Calculated properties

PBEsol gives HfZrCB [P4/mmm, #123] an E$_f$ of -0.7 eV/atom.

r2SCAN+SOC gives AlMo5 [Cmmm] a mean atomic volume of 15 A^3/atom.

B1WC gives Ba$_2$LaTaO$_6$ [R$\bar{3}$, #148] (biaxial ε$_∥$ = +1.2%, (10$\bar{1}$0) plane) a calculated E$_g$^dir of 5.049 eV.

PBEsol gives BaCuGe [P$\bar{6}$m2, #187] a mean atomic volume of 25 A^3/atom.

SOGGA predicts that B2NP [R3m] (-0.75% biaxial strain in the (0001) plane) has a calculated electronic band gap of 0.0 eV.

PET-OMAD-S (machine-learned potential) predicts that Hg$_4$ZnSe$_2$Te$_3$ [Imm2, #44] has a shear modulus (VRH average) of 14.42 GPa, a Young's modulus (Voigt–Reuss–Hill average) of 39.16 GPa, a Poisson's ratio ν$_H$ in the Hill approximation of 0.358, an isotropic aggregate V$_P$ of 2.929 km s⁻¹, a transverse wave speed c$_T$ in a polycrystalline solid of 1.378 km s⁻¹ and a Debye temperature derived from elastic moduli of 147.3 K.

HSE12 gives Ag$_3$SbO$_4$ [P$\bar{4}$3n, #218] (+1% uniaxial strain parallel to [110]) (remark: doubtful) a calculated E$_g$^dir of 1.315 eV.

LDA gives MgHgS$_2$ [R$\bar{3}$m, #166] (biaxial ε$_∥$ = +1%, (0001) plane) an E$_{strain}$ of 0.875 meV/atom and a direction-averaged in-plane stress σ$_{ip}$ (positive for tension) of 0.724 GPa.